Compound  Symmetry  System  Functional  Work function [eV]
hexagonal Ni2AsI(11-20) surface  P-6m2  5.6 Å thick film  DFT (PBE)  4.69